Computed values

Formula	Case	Method	Remark	Result
free-standing (100) slab of monoclinic (P21/c) ZrO₂ with 6 cation layers	with 1 × (O added as a peroxide) on each face per 28 Å² cell	r²SCAN+rVV10	not checked against measurements	spacing between cation layers 1 and 2 (counted from the surface, mean of both faces) 2.232 Å; spacing between cation layers 2 and 3 (counted from the surface, mean of both faces) 2.809 Å; spacing between cation layers 3 and 4 (counted from the surface, mean of both faces) 2.260 Å
free-standing Hf₀.₅Zr₀.₅O₂ slab (parent phase: polar orthorhombic Pca21, orientation: (100), cation layers: 6)	polar axis c, Hf and Zr in alternate planes, in-plane lattice relaxed, with areas as cut, bare, faces named by its polarization as cut	r²SCAN+rVV10	not checked against measurements; the film left that phase as it relaxed, and what it became depends on the search	spacing between cation layers 1 and 2 (counted from the polarization's positive face) 2.457 Å; spacing between cation layers 2 and 3 (counted from the polarization's positive face) 2.740 Å; spacing between cation layers 3 and 4 (counted from the polarization's positive face) 2.446 Å; spacing between cation layers 4 and 5 (counted from the polarization's positive face) 2.740 Å; spacing between cation layers 5 and 6 (counted from the polarization's positive face) 2.457 Å